Pb at the Σ7 (321)[-111] symmetric tilt grain boundary in fcc Au (one solute atom per 0.95 nm²) was studied in r²SCAN (remark: this method missed its lab check), where its segregation energy from a substitutional site in bulk Au (negative if bound) (most stable site) equals -0.63 eV.